DFT results

Compound & Case & Theory & Remark & log10 of the relative uptake rate on Cu(111) versus SiO₂ at 150 °C & log10 of the relative uptake rate on Cu(111) versus SiO₂ at 250 °C \\
\hline
Cu(111) (clean) vs. a-SiO₂ (4.1 OH nm⁻²) & initial uptake of tris(dimethylamino)silane after the inhibitor (dimethylamino)trimethylsilane (100 Pa; a full layer wherever it stays), precursor partial pressure 10 Pa & transition-state theory on optB88-vdW//r2SCAN+rVV10 (no better than guessing on published processes) & r2SCAN+rVV10 missed its lab check on sticking probabilities; first steps on ideal surfaces, not a film's selectivity; one patch of a glass that a learned potential made; the slab has a lower form; this approach missed its lab check on selectivity; uptake on Cu(111) may be too high; uptake on SiO2 is rough & 24.8 & 21.0 \\